DFT results

rhombohedral AlF3, point defect H_F
functional: DD-RSH-CAM
nearest-neighbor H-F distance (charge state +2): 1.00 angstrom
H dopant offset from the lattice site at q = +2: 3.98 angstrom
nearest-neighbor H-Al distance (charge state 0): 1.74 angstrom
H dopant offset from the lattice site at q = 0: 0.03 angstrom